the gas-phase dissociative electron attachment e⁻ + Co(CO)2(NO)(OH2) → Co(CO)(NO)(OH2)⁻ (as loosely held pieces) + CO was studied in B2GP-PLYP-D3(BJ)//ωB97X-D3(BJ) (remark: not checked against measurements), where its thermochemical threshold energy at 0 K equals 0.24 eV.

the gas-phase dissociative electron attachment e⁻ + HfCl4(AsH3) → HfCl3(AsH3)⁻ + Cl was studied in ωB97M-V//ωB97X-D3(BJ) (remark: not checked against measurements; a ground state's spin is unsure), where its thermochemical threshold energy at 0 K equals 4.10 eV.

the gas-phase electron-impact dissociative ionization SnOI + e⁻ → I⁺ + SnO + 2e⁻ was studied in CCSD(T)//ωB97X-D3(BJ) (remark: not checked against measurements), where its thermochemical threshold energy at 0 K equals 10.76 eV.

the gas-phase dissociative electron attachment e⁻ + GeMe3(CH2Ph) → GeMe3 + CH2Ph⁻ was studied in PBE0-D3(BJ)//ωB97X-D3(BJ) (remark: not checked against measurements), where its thermochemical threshold energy at 0 K equals 2.05 eV.

electron-impact cracking of InCl<sub>2</sub>(NH<sub>3</sub>) gas to InCl(NH<sub>3</sub>)⁺ + Cl + 2e⁻ was studied in CCSD(T)//ωB97X-D3(BJ) (remark: not checked against measurements), where its thermochemical threshold energy at 0 K equals 10.45 eV.

Within B2GP-PLYP-D3(BJ)//ωB97X-D3(BJ), electron-impact ion-pair formation from gas-phase C<sub>2</sub>H<sub>3</sub>Cl giving CH<sub>2</sub>CCl⁺ and H⁻ (parent molecule: chloroethylene) (remark: not checked against measurements) is found to have a thermochemical threshold energy at 0 K of 12.15 eV.

Within CCSD(T)//ωB97X-D3(BJ), the gas-phase dissociative electron attachment e⁻ + ScMe3 → ScMe2 + CH3⁻ (remark: not checked against measurements) is found to have a thermochemical threshold energy at 0 K of 2.98 eV.

Within PBE0-D3(BJ)//ωB97X-D3(BJ), electron-impact cracking of (COF)<sub>2</sub> gas to CFCFO⁺ + O + 2e⁻ (parent molecule: oxalyl fluoride) is found to have a thermochemical threshold energy at 0 K of 17.92 eV.

the gas-phase ion-pair formation e⁻ + SiMe2(NHtBu) → SiMe2⁻ + NHtBu⁺ (rearranged) + e⁻ was studied in B2GP-PLYP-D3(BJ)//ωB97X-D3(BJ) (remark: not checked against measurements), where its thermochemical threshold energy at 0 K equals 7.74 eV.

Within PBE0-D3(BJ)//ωB97X-D3(BJ), the gas-phase dissociative ionization e⁻ + SiF3(OH) → SiF2(OH) + F⁺ + 2 e⁻ (remark: not checked against measurements) is found to have a thermochemical threshold energy at 0 K of 24.19 eV.

Within PBE0-D3(BJ)//ωB97X-D3(BJ), the gas-phase reaction e + InCl<sub>2</sub>(NSi<sub>2</sub>H<sub>6</sub>) → InCl<sub>2</sub> + NSi<sub>2</sub>H<sub>6</sub>⁺ + 2e with rearrangement of the cation (remark: not checked against measurements) is found to have a thermochemical threshold energy at 0 K of 8.91 eV.

Within r2SCAN-D4//ωB97X-D3(BJ), the gas-phase dissociative electron attachment e⁻ + phenol → Ph⁻ + OH (remark: not checked against measurements) is found to have a thermochemical threshold energy at 0 K of 3.68 eV.

Within r2SCAN-D4//ωB97X-D3(BJ), the gas-phase ion-pair dissociation e⁻ + AlCl2(NH2) → AlCl(NH2)⁺ + Cl⁻ + e⁻ (remark: not checked against measurements) is found to have a thermochemical threshold energy at 0 K of 8.86 eV.

the gas-phase electron-impact dissociative ionization GeH<sub>2</sub>(OH<sub>2</sub>) + e⁻ → H<sub>2</sub>O⁺ + GeH<sub>2</sub> + 2e⁻ was studied in PBE0-D3(BJ)//ωB97X-D3(BJ) (remark: not checked against measurements), where its thermochemical threshold energy at 0 K equals 12.92 eV.

Within ωB97M-V//ωB97X-D3(BJ), the gas-phase ion-pair formation e⁻ + Y(OH)2 → Y(OH)⁺ + OH⁻ + e⁻ (remark: not checked against measurements) is found to have a thermochemical threshold energy at 0 K of 9.33 eV.

the gas-phase ion-pair formation e⁻ + TaF5(NCMe) → TaF4(NCMe)⁺ + F⁻ + e⁻ (NCMe: acetonitrile) was studied in r2SCAN-D4//ωB97X-D3(BJ) (remark: not checked against measurements), where its thermochemical threshold energy at 0 K equals 8.96 eV.

dissociative electron capture by PO to give P + O⁻ in the gas phase was studied in ωB97M-V//ωB97X-D3(BJ) (remark: not checked against measurements), where its thermochemical threshold energy at 0 K equals 4.76 eV.

the gas-phase dissociative electron attachment e⁻ + WF5(OEt) → WF5 + OEt⁻ was studied in ωB97M-V//ωB97X-D3(BJ) (remark: not checked against measurements), where its thermochemical threshold energy at 0 K equals 2.18 eV.

the gas-phase dissociative electron attachment e⁻ + GaMe2(hfac) → GaMe2⁻ + hfac (hfac: hexafluoroacetylacetonato) was studied in ωB97M-V//ωB97X-D3(BJ) (remark: not checked against measurements), where its thermochemical threshold energy at 0 K equals 3.91 eV.

the gas-phase dissociative electron attachment e⁻ + SiCl3(NMe2) → SiCl2(NMe2) + Cl⁻ was studied in CCSD(T)//ωB97X-D3(BJ) (remark: not checked against measurements), where its thermochemical threshold energy at 0 K equals 1.22 eV.

the gas-phase dissociative ionization e⁻ + tBuF → CH3CF(CH2)CH3⁺ (rearranged) + H + 2 e⁻ (parent molecule: tert-butyl fluoride) was studied in PBE0-D3(BJ)//ωB97X-D3(BJ), where its thermochemical threshold energy at 0 K equals 11.10 eV.

Within r2SCAN-D4//ωB97X-D3(BJ), SiCl<sub>2</sub>(OSiH<sub>3</sub>)⁻ formation by electron attachment to gas-phase SiCl<sub>3</sub>(OSiH<sub>3</sub>) with loss of a neutral chlorine atom (remark: not checked against measurements) is found to have a thermochemical threshold energy at 0 K of 2.22 eV.

Within r2SCAN-D4//ωB97X-D3(BJ), the gas-phase electron-impact dissociative ionization GeCl(OH)<sub>2</sub> + e⁻ → Cl⁺ + Ge(OH)<sub>2</sub> + 2e⁻ (remark: not checked against measurements) is found to have a thermochemical threshold energy at 0 K of 15.10 eV.

the gas-phase dissociative electron attachment e⁻ + InCpMe2 → InCpMe⁻ (rearranged) + CH3 was studied in B2GP-PLYP-D3(BJ)//ωB97X-D3(BJ) (remark: not checked against measurements), where its thermochemical threshold energy at 0 K equals 0.62 eV.